Calculated properties

tetragonal Ir10Pd4P5 (P4/mmm), without spin polarization / r2SCAN / E_f: -0.32 eV/atom
hexagonal KFeP (P6_3/mmc) / r2SCAN / atomic volume: 24.4 Å³/atom
monoclinic Sb2Te2Se (P2_1/m) / r2SCAN+rVV10 / E_f: -0.18 eV/atom
LiFeAs2O7 (C2) / r2SCAN+U / ρ: 4.19 g/cm³ / energy relative to competing phases: -16 meV/atom
monoclinic Na2HgPdF6 (P2_1/c) / r2SCAN / highest magnetic moment on any atom: 1.39 μ_B / net magnetization: 0.00 T / energetic preference for ferromagnetism over the lowest-lying alternative ordering: -5 meV per magnetic atom
NbO2I (Pnma) / HSE06+D3 / atomic volume: 18.5 Å³/atom
cubic Cs2KAgCl6 (Fm-3m) / r2SCAN / highest magnetic moment on any atom: 0.63 μ_B / net magnetization: 0.00 T / energetic preference for ferromagnetism over the lowest-lying alternative ordering: -13 meV per magnetic atom
monoclinic Hf2GeO6 (C2/c) / PBE / atomic volume: 11.6 Å³/atom
trigonal Pd2In3 (P-3m1) / r2SCAN / bulk modulus B_0: 106 GPa
triclinic Sm4Fe3GeO12 (P-1), transition: Curie / r2SCAN+U linear response / T_C^MFA (linear response): 554 K / Curie-Weiss temperature from linear response: -494 K / magnon bandwidth from linear-response theory: 82 meV / spin-wave stiffness D from linear response: 496 meV Å²
tetragonal La2MoO6 (I4_1/acd) / r2SCAN / net magnetic moment μ: 0.00 μB/atom
trigonal CsRu(PO4)2 (P-3m1) / r2SCAN / ρ: 3.50 g/cm³ / atomization energy per atom: 4.99 eV/atom
tetragonal LiCrTe2 (I4_1/amd) / r2SCAN / ρ: 5.51 g/cm³ / energy relative to competing phases: 129 meV/atom / atomization energy per atom: 3.02 eV/atom / electronic DOS g(E_F): 0.36 per eV per atom
orthorhombic K3InP2 (Ibam) / HSE06 / net magnetic moment μ: 0.00 μB/atom
cubic Li4Ba7Co4O17 (P-43m) / r2SCAN+U / E_f: -2.05 eV/atom
hexagonal Ni3Pt3Ge2Si (P-62m) / r2SCAN / net magnetic moment μ: 0.00 μB/atom